DFT results

NaMoO(P2O7) in P212121 was studied in r2SCAN+U shifted to the HSE06 gap, where its n∞ equals 1.77, its electronic dielectric constant equals 3.13, its RI at 589 nm equals 1.81, its birefringence Δn at long wavelengths equals 0.099, its birefringence value (Δn) at λ = 589 nm equals 0.106 and its νd equals 27.
Within r2SCAN shifted to the HSE06 gap+SOC, BaAu2SiTe4 in I222, No. 23 is found to have a n∞ of 3.02, an electronic dielectric constant of 9.10, a RI at 589 nm of 3.62, a birefringence Δn at long wavelengths of 0.332, a birefringence value (Δn) at λ = 589 nm of 0.613 and a direct-transition absorption onset at α = 1 × 10⁴ cm⁻¹ of 1.64 eV.
Rb(H2S)(SH) in P-1, No. 2 was studied in r2SCAN+rVV10 shifted to the HSE06 gap, where its n∞ equals 1.80, its electronic dielectric constant equals 3.24, its RI at 589 nm equals 1.85, its birefringence Δn at long wavelengths equals 0.198, its birefringence value (Δn) at λ = 589 nm equals 0.229 and its νd equals 25.
Within r2SCAN+U shifted to the HSE06 gap, Sr3NiIrO6 in R-3c, No. 167 is found to have a n∞ of 2.38, an electronic dielectric constant of 5.65, a birefringence Δn at long wavelengths of 0.617, a birefringence value (Δn) at λ = 589 nm of 1.271, a direct-transition absorption onset at α = 1 × 10⁴ cm⁻¹ of 1.48 eV and a calculated E_onset − Eg of 0.12 eV.
Within r2SCAN+rVV10 shifted to the HSE06 gap, C8H16MnN6O8 in P21/c, No. 14 is found to have a n∞ of 1.63, an electronic dielectric constant of 2.66, a RI at 589 nm of 1.66, a birefringence Δn at long wavelengths of 0.329, a birefringence value (Δn) at λ = 589 nm of 0.355 and a νd of 37.
SrBi2O4 in I41, No. 80 was studied in r2SCAN shifted to the HSE06 gap, where its n∞ equals 2.15, its electronic dielectric constant equals 4.62, its RI at 589 nm equals 2.24, its birefringence Δn at long wavelengths equals 0.038, its birefringence value (Δn) at λ = 589 nm equals 0.053 and its νd equals 17.
Within r2SCAN+rVV10 shifted to the HSE06 gap, Cs8In2O7 in P21/c, No. 14 is found to have a n∞ of 1.85, an electronic dielectric constant of 3.41, a RI at 589 nm of 1.90, a birefringence Δn at long wavelengths of 0.023, a birefringence value (Δn) at λ = 589 nm of 0.029 and a νd of 22.
SrIn2NpF8 in Pmmm was studied in r2SCAN shifted to the HSE06 gap, where its n∞ equals 1.79, its electronic dielectric constant equals 3.19, its RI at 589 nm equals 1.88, its birefringence Δn at long wavelengths equals 0.080, its birefringence value (Δn) at λ = 589 nm equals 0.114 and its direct-transition absorption onset at α = 1 × 10⁴ cm⁻¹ equals 2.38 eV.
C6H9F6NdO9 in P-1, No. 2 was studied in r2SCAN+rVV10 shifted to the HSE06 gap, where its n∞ equals 1.52, its electronic dielectric constant equals 2.32, its RI at 589 nm equals 1.53, its birefringence Δn at long wavelengths equals 0.115, its birefringence value (Δn) at λ = 589 nm equals 0.122 and its νd equals 65.
Within r2SCAN+rVV10 shifted to the HSE06 gap, CsRbAgCl3 in P21/m, No. 11 is found to have a n∞ of 1.62, an electronic dielectric constant of 2.62, a RI at 589 nm of 1.64, a birefringence Δn at long wavelengths of 0.016, a birefringence value (Δn) at λ = 589 nm of 0.019 and a νd of 38.
Within r2SCAN+rVV10 shifted to the HSE06 gap, NH4(HBr)Br in Imm2 is found to have a n∞ of 1.66, an electronic dielectric constant of 2.76, a RI at 589 nm of 1.69, a birefringence Δn at long wavelengths of 0.238, a birefringence value (Δn) at λ = 589 nm of 0.262 and a νd of 34.
Fr2ReI6 in Fm-3m, No. 225 was studied in r2SCAN+rVV10 shifted to the HSE06 gap, where its n∞ equals 2.22, its electronic dielectric constant equals 4.93, its RI at 589 nm equals 2.50, its direct-transition absorption onset at α = 1 × 10⁴ cm⁻¹ equals 2.40 eV, its calculated E_onset − Eg equals 0.30 eV and its direct-transition absorption onset at α = 10 × 10⁴ cm⁻¹ equals 2.54 eV.
Within r2SCAN+rVV10 shifted to the HSE06 gap, Sr5As4 in Cmce is found to have a n∞ of 2.82, an electronic dielectric constant of 7.96, a RI at 589 nm of 3.16, a birefringence Δn at long wavelengths of 0.044, a birefringence value (Δn) at λ = 589 nm of 0.146 and a direct-transition absorption onset at α = 1 × 10⁴ cm⁻¹ of 1.48 eV.
Within r2SCAN shifted to the HSE06 gap, sodium bifluoride (NaHF2) in R-3m, No. 166 is found to have a n∞ of 1.29, an electronic dielectric constant of 1.67, a RI at 589 nm of 1.30, a birefringence Δn at long wavelengths of 0.066, a birefringence value (Δn) at λ = 589 nm of 0.067 and a νd of 120. Measurements on NaHF2 (R-3m) find a refractive index of 1.331 (at 589 nm, greatest principal value).
CaGeVO5 in C2/c, No. 15 was studied in r2SCAN+U shifted to the HSE06 gap, where its n∞ equals 2.04, its electronic dielectric constant equals 4.14, its RI at 589 nm equals 2.12, its birefringence Δn at long wavelengths equals 0.282, its birefringence value (Δn) at λ = 589 nm equals 0.368 and its direct-transition absorption onset at α = 1 × 10⁴ cm⁻¹ equals 2.72 eV.
Rb2CaEuP2 in P-4m2, No. 115 was studied in r2SCAN+rVV10 shifted to the HSE06 gap, where its n∞ equals 2.33, its electronic dielectric constant equals 5.45, its RI at 589 nm equals 2.55, its birefringence Δn at long wavelengths equals 0.054, its birefringence value (Δn) at λ = 589 nm equals 0.116 and its direct-transition absorption onset at α = 1 × 10⁴ cm⁻¹ equals 1.72 eV.
Within r2SCAN shifted to the HSE06 gap, MnPaSe3 in Cmcm is found to have a n∞ of 3.54, an electronic dielectric constant of 12.6, a RI at 589 nm of 3.20, a birefringence Δn at long wavelengths of 0.976, a birefringence value (Δn) at λ = 589 nm of 1.316 and a direct-transition absorption onset at α = 1 × 10⁴ cm⁻¹ of 1.25 eV.
Within r2SCAN shifted to the HSE06 gap, BaAs2O6 in P63/mcm, No. 193 is found to have a n∞ of 1.80, an electronic dielectric constant of 3.26, a RI at 589 nm of 1.83, a birefringence Δn at long wavelengths of 0.015, a birefringence value (Δn) at λ = 589 nm of 0.016 and a νd of 54.
Within r2SCAN+U shifted to the HSE06 gap, CsCrF3 in I4/mcm, No. 140 is found to have a n∞ of 1.58, an electronic dielectric constant of 2.49, a RI at 589 nm of 1.59, a birefringence Δn at long wavelengths of 0.035, a birefringence value (Δn) at λ = 589 nm of 0.044 and a νd of 48.
NaBi3O4Cl2 in Amm2, No. 38 was studied in r2SCAN shifted to the HSE06 gap+SOC, where its n∞ equals 2.19, its electronic dielectric constant equals 4.79, its RI at 589 nm equals 2.28, its birefringence Δn at long wavelengths equals 0.159, its birefringence value (Δn) at λ = 589 nm equals 0.183 and its νd equals 17.
SrIn2PaCl8 in Pmmm, No. 47 was studied in r2SCAN+rVV10 shifted to the HSE06 gap, where its n∞ equals 1.91, its electronic dielectric constant equals 3.66, its RI at 589 nm equals 1.97, its birefringence Δn at long wavelengths equals 0.065, its birefringence value (Δn) at λ = 589 nm equals 0.080 and its direct-transition absorption onset at α = 1 × 10⁴ cm⁻¹ equals 3.28 eV.
Na2Ca3Si3O10 in C2/c, No. 15 was studied in r2SCAN shifted to the HSE06 gap, where its n∞ equals 1.61, its electronic dielectric constant equals 2.58, its RI at 589 nm equals 1.62, its birefringence Δn at long wavelengths equals 0.013, its birefringence value (Δn) at λ = 589 nm equals 0.014 and its νd equals 65.
Within r2SCAN shifted to the HSE06 gap, NdCrO4Cl in C2/m, No. 12 is found to have a n∞ of 2.04, an electronic dielectric constant of 4.17, a RI at 589 nm of 2.14, a birefringence Δn at long wavelengths of 0.167, a birefringence value (Δn) at λ = 589 nm of 0.193 and a νd of 14.
C13H16N2O3Pd in P-1, No. 2 was studied in r2SCAN+rVV10 shifted to the HSE06 gap, where its n∞ equals 1.79, its electronic dielectric constant equals 3.22, its RI at 589 nm equals 1.84, its birefringence Δn at long wavelengths equals 0.342, its birefringence value (Δn) at λ = 589 nm equals 0.385 and its νd equals 24.